{"compound": "amorphous ternary oxide containing indium and gallium in a mole ratio of 1 to 5", "system": "H atom (neighbours Ga at 1.69 Å (which has 2 O), In at 1.92 Å (4 O); nearest O at 2.55 and 2.61 Å) at an O vacancy with one H 2.8 Å away (charge -1; as H on metal; the missing O was bonded to 3 Ga; the metals nearest to the vacant site are Ga at 1.5 Å, Ga at 1.7 Å, Ga at 2.2 Å, Ga at 3.2 Å and Ga at 3.3 Å)", "method": "DFT (r2SCAN)", "remark": "such values missed their lab check, which had only other elements; a learned potential made the glass; metals trap two of the electrons, and in HSE06 such forms are almost never as stable as charge +1", "²H quadrupole coupling constant C_Q [MHz]": 0.065, "asymmetry parameter η of the electric field gradient tensor": 0.34}
{"compound": "amorphous ternary oxide containing gallium and zinc in a mole ratio of 5 to 1", "system": "H atom (of a hydroxyl; nearest O at 0.989 and 1.75 Å; its O has Ga at 1.88 Å (which has 5 O), Ga at 2.07 Å (5 O)) at interstitial H (charge -1; as a hydroxyl; nearest metals Ga at 2.3 Å, Ga at 2.6 Å, Ga at 2.7 Å, Zn at 3.0 Å and Ga at 3.2 Å)", "method": "LAK on r2SCAN geometries", "remark": "such values missed their lab check, which had only other elements; a learned potential made the glass; metals trap two of the electrons; includes a lasting rearrangement of the glass", "²H quadrupole coupling constant C_Q [MHz]": 0.225, "asymmetry parameter η of the electric field gradient tensor": 0.03}
{"compound": "amorphous ternary oxide containing indium and gallium in a mole ratio of 2 to 1", "system": "H atom (of a hydroxyl; nearest O at 0.973 and 2.00 Å; its O has In at 2.26 Å (which has 6 O), In at 2.32 Å (6 O)) at interstitial H (charge +1; as a hydroxyl; nearest metals In at 2.5 Å, Ga at 2.6 Å, In at 2.6 Å, Ga at 2.8 Å and In at 2.8 Å)", "method": "HSE06 on r2SCAN geometries", "remark": "such values missed their lab check, which had only other elements; a learned potential made the glass", "²H quadrupole coupling constant C_Q [MHz]": 0.271, "asymmetry parameter η of the electric field gradient tensor": 0.04}
{"compound": "amorphous InGaZnO4 with a low mass density of 4.75 g cm⁻³", "system": "H atom (neighbours Zn at 1.88 Å (which has 4 O), In at 1.89 Å (4 O); nearest O at 2.73 and 3.15 Å) at two interstitial H from a split H2 (charge 0; as one H on metal and a hydroxyl; the metals nearest to either H are Zn at 1.9 Å, In at 1.9 Å, Ga at 2.4 Å, In at 2.5 Å and Zn at 3.2 Å)", "method": "HSE06 on r2SCAN geometries", "remark": "such values missed their lab check, which had only other elements; a learned potential made the glass", "²H quadrupole coupling constant C_Q [MHz]": 0.050, "asymmetry parameter η of the electric field gradient tensor": 0.21}
{"compound": "amorphous phase of In-Ga-Zn-O with 2:1:2 cation stoichiometry", "system": "H atom (neighbours In at 1.92 Å (which has 5 O), In at 1.92 Å (4 O); nearest O at 2.52 and 2.71 Å) at an O vacancy holding one H (charge -1; as H on metal; the missing O was bonded to 3 In and 1 Ga; nearest metals Ga at 1.8 Å, In at 2.2 Å, In at 2.4 Å, In at 2.5 Å and Ga at 3.4 Å)", "method": "LAK on r2SCAN geometries", "remark": "such values missed their lab check, which had only other elements; a learned potential made the glass; it may ionize in a larger cell; metals trap two of the electrons, and in HSE06 such forms are almost never as stable as charge +1; the sign means little, as η is near 1", "²H quadrupole coupling constant C_Q [MHz]": -0.035, "asymmetry parameter η of the electric field gradient tensor": 0.92}
{"compound": "amorphous phase of In-Ga-Zn-O with 1:4:1 cation stoichiometry", "system": "H atom (of a hydroxyl; nearest O at 1.041 and 1.43 Å; its O has Zn at 2.09 Å (which has 4 O), In at 2.13 Å (5 O), Zn at 2.22 Å (5 O)) at interstitial H (charge -1; as a hydroxyl; nearest metals Zn at 2.4 Å, Ga at 2.5 Å, In at 2.6 Å, Zn at 2.7 Å and Zn at 2.7 Å)", "method": "DFT (r2SCAN)", "remark": "such values missed their lab check, which had only other elements; a learned potential made the glass; it may ionize in a larger cell; metals trap two of the electrons, and in HSE06 such forms are almost never as stable as charge +1", "²H quadrupole coupling constant C_Q [MHz]": 0.117, "asymmetry parameter η of the electric field gradient tensor": 0.08}
{"compound": "amorphous In-Ga-Zn oxide (In:Ga:Zn = 1:3:2)", "system": "H atom (neighbours Ga at 1.60 Å (which has 3 O), In at 2.00 Å (4 O); nearest O at 2.51 and 2.65 Å) at an O vacancy holding one H (charge -1; as H on metal; the missing O was bonded to 2 In, 1 Ga and 1 Zn; nearest metals Ga at 2.1 Å, In at 2.2 Å, Zn at 2.2 Å, In at 2.4 Å and Zn at 3.2 Å)", "method": "DFT (r2SCAN)", "remark": "such values missed their lab check, which had only other elements; a learned potential made the glass; it may ionize in a larger cell; metals trap two of the electrons, and in HSE06 such forms are almost never as stable as charge +1", "²H quadrupole coupling constant C_Q [MHz]": 0.084, "asymmetry parameter η of the electric field gradient tensor": 0.15}
{"compound": "amorphous In-Ga-Zn oxide (In:Ga:Zn = 3:2:1)", "system": "H atom (neighbours Ga at 1.61 Å (which has 3 O), In at 2.07 Å (4 O); nearest O at 2.50 and 2.54 Å) at an O vacancy holding two H (charge 0; as two H on metals; the missing O was bonded to 1 In, 1 Ga and 1 Zn; nearest metals Ga at 1.8 Å, Zn at 1.9 Å, In at 2.2 Å, Ga at 3.2 Å and Ga at 3.5 Å)", "method": "HSE06 on r2SCAN geometries", "remark": "such values missed their lab check, which had only other elements; a learned potential made the glass", "²H quadrupole coupling constant C_Q [MHz]": 0.070, "asymmetry parameter η of the electric field gradient tensor": 0.24}
{"compound": "amorphous ternary oxide containing gallium and zinc in a mole ratio of 1 to 5", "system": "H atom (of a hydroxyl; nearest O at 1.002 and 1.68 Å; its O has Zn at 2.01 Å (which has 4 O), Zn at 2.05 Å (4 O), Zn at 2.16 Å (4 O)) at interstitial H (charge +1; as a hydroxyl; nearest metals Zn at 2.3 Å, Zn at 2.3 Å, Zn at 2.4 Å, Zn at 2.6 Å and Zn at 2.9 Å)", "method": "DFT (r2SCAN)", "remark": "such values missed their lab check, which had only other elements; a learned potential made the glass", "²H quadrupole coupling constant C_Q [MHz]": 0.187, "asymmetry parameter η of the electric field gradient tensor": 0.01}
{"compound": "amorphous In2O3 (a-In2O3)", "system": "H atom (of a hydroxyl; nearest O at 0.974 and 2.00 Å; its O has In at 2.15 Å (which has 5 O), In at 2.17 Å (5 O)) at interstitial H (charge -1; as a hydroxyl; nearest metals In at 2.6 Å, In at 2.7 Å, In at 2.9 Å, In at 3.2 Å and In at 3.2 Å)", "method": "LAK on r2SCAN geometries", "remark": "such values missed their lab check, which had only other elements; a learned potential made the glass; metals trap two of the electrons, and in HSE06 such forms are almost never as stable as charge +1; includes a lasting rearrangement of the glass", "²H quadrupole coupling constant C_Q [MHz]": 0.272, "asymmetry parameter η of the electric field gradient tensor": 0.07}
{"compound": "amorphous In-Zn oxide (In:Zn = 5:1)", "system": "H atom (neighbours In at 1.87 Å (which has 4 O), In at 2.04 Å (5 O); nearest O at 2.41 and 2.62 Å) at interstitial H (charge -1; as H on metal; nearest metals In at 1.9 Å, In at 2.0 Å, In at 2.8 Å, Zn at 3.0 Å and In at 3.2 Å)", "method": "HSE06 on r2SCAN geometries", "remark": "such values missed their lab check, which had only other elements; a learned potential made the glass; usually not the lowest form at this charge; includes a lasting rearrangement of the glass", "²H quadrupole coupling constant C_Q [MHz]": 0.058, "asymmetry parameter η of the electric field gradient tensor": 0.08}
{"compound": "amorphous In-Ga oxide (In:Ga = 1:1)", "system": "H atom (of a hydroxyl; nearest O at 0.966 and 2.39 Å; its O has Ga at 1.90 Å (which has 5 O), In at 2.08 Å (5 O)) at interstitial H (charge +1; as a hydroxyl; nearest metals In at 2.5 Å, Ga at 2.5 Å, Ga at 2.7 Å, Ga at 3.1 Å and Ga at 3.1 Å)", "method": "LAK on r2SCAN geometries", "remark": "such values missed their lab check, which had only other elements; a learned potential made the glass; includes a lasting rearrangement of the glass", "²H quadrupole coupling constant C_Q [MHz]": 0.298, "asymmetry parameter η of the electric field gradient tensor": 0.06}
{"compound": "amorphous ternary oxide containing gallium and zinc in a mole ratio of 1 to 1", "system": "H atom (of a hydroxyl; nearest O at 0.983 and 1.71 Å; its O has Ga at 1.86 Å (which has 5 O), Zn at 1.94 Å (4 O)) at interstitial H (charge -1; as a hydroxyl; nearest metals Zn at 2.4 Å, Ga at 2.5 Å, Ga at 2.6 Å, Zn at 2.7 Å and Ga at 3.0 Å)", "method": "LAK on r2SCAN geometries", "remark": "such values missed their lab check, which had only other elements; a learned potential made the glass; metals trap two of the electrons; includes a lasting rearrangement of the glass", "²H quadrupole coupling constant C_Q [MHz]": 0.230, "asymmetry parameter η of the electric field gradient tensor": 0.06}
{"compound": "amorphous phase of In-Ga-Zn-O with 1:2:1 cation stoichiometry", "system": "H atom (of a hydroxyl; nearest O at 1.000 and 1.65 Å; its O has Ga at 1.88 Å (which has 4 O), In at 2.21 Å (6 O)) at interstitial H (charge +1; as a hydroxyl; nearest metals Ga at 2.3 Å, In at 2.6 Å, Ga at 2.8 Å, Ga at 2.8 Å and Ga at 2.9 Å)", "method": "DFT (r2SCAN)", "remark": "such values missed their lab check, which had only other elements; a learned potential made the glass", "²H quadrupole coupling constant C_Q [MHz]": 0.195, "asymmetry parameter η of the electric field gradient tensor": 0.09}
{"compound": "amorphous phase of In-Ga-Zn-O with 2:1:3 cation stoichiometry", "system": "H atom (neighbours Zn at 1.61 Å (which has 3 O), In at 1.85 Å (5 O); nearest O at 2.39 and 2.66 Å) at interstitial H (charge -1; as H on metal; nearest metals Zn at 1.6 Å, In at 1.9 Å, In at 3.1 Å, In at 3.3 Å and Zn at 3.5 Å)", "method": "LAK on r2SCAN geometries", "remark": "such values missed their lab check, which had only other elements; a learned potential made the glass; usually not the lowest form at this charge", "²H quadrupole coupling constant C_Q [MHz]": 0.091, "asymmetry parameter η of the electric field gradient tensor": 0.11}
{"compound": "amorphous phase of In-Ga-Zn-O with 4:1:1 cation stoichiometry", "system": "H atom (neighbours In at 1.80 Å (which has 5 O), In at 2.29 Å (4 O); nearest O at 2.74 and 2.77 Å) at an O vacancy holding one H (charge -1; as H on metal; the missing O was bonded to 4 In; nearest metals In at 1.9 Å, In at 1.9 Å, In at 2.2 Å, In at 2.7 Å and In at 3.9 Å)", "method": "HSE06 on r2SCAN geometries", "remark": "such values missed their lab check, which had only other elements; a learned potential made the glass; it may ionize in a larger cell; metals trap two of the electrons, and in HSE06 such forms are almost never as stable as charge +1", "²H quadrupole coupling constant C_Q [MHz]": 0.049, "asymmetry parameter η of the electric field gradient tensor": 0.22}
{"compound": "amorphous In-Ga oxide (In:Ga = 3:1)", "system": "H atom (of a hydroxyl; nearest O at 1.002 and 1.71 Å; its O has Ga at 2.04 Å (which has 5 O), In at 2.17 Å (5 O), In at 2.49 Å (5 O)) at an O vacancy holding two H (charge +2; as one H on metal and a hydroxyl; the missing O was bonded to 3 In and 1 Ga; nearest metals Ga at 2.0 Å, In at 2.1 Å, In at 2.2 Å, In at 2.4 Å and In at 3.6 Å)", "method": "DFT (r2SCAN)", "remark": "such values missed their lab check, which had only other elements; a learned potential made the glass", "²H quadrupole coupling constant C_Q [MHz]": 0.191, "asymmetry parameter η of the electric field gradient tensor": 0.05}
{"compound": "amorphous In-Zn oxide (In:Zn = 2:1)", "system": "H atom (of a hydroxyl; nearest O at 0.993 and 1.74 Å; its O has In at 2.23 Å (which has 5 O), In at 2.25 Å (5 O), In at 2.29 Å (6 O)) at interstitial H (charge +1; as a hydroxyl; nearest metals Zn at 2.3 Å, In at 2.6 Å, In at 2.7 Å, In at 2.8 Å and In at 3.0 Å)", "method": "DFT (r2SCAN)", "remark": "such values missed their lab check, which had only other elements; a learned potential made the glass", "²H quadrupole coupling constant C_Q [MHz]": 0.210, "asymmetry parameter η of the electric field gradient tensor": 0.06}
{"compound": "amorphous ternary oxide containing gallium and zinc in a mole ratio of 1 to 2", "system": "H atom (neighbours Ga at 1.58 Å (which has 3 O), Zn at 1.90 Å (3 O); nearest O at 2.54 and 2.71 Å) at an O vacancy holding one H (charge +1; as H on metal; the missing O was bonded to 1 Ga and 2 Zn; nearest metals Ga at 1.7 Å, Zn at 2.0 Å, Zn at 2.1 Å, Ga at 3.0 Å and Zn at 3.4 Å)", "method": "LAK on r2SCAN geometries", "remark": "such values missed their lab check, which had only other elements; a learned potential made the glass", "²H quadrupole coupling constant C_Q [MHz]": 0.083, "asymmetry parameter η of the electric field gradient tensor": 0.28}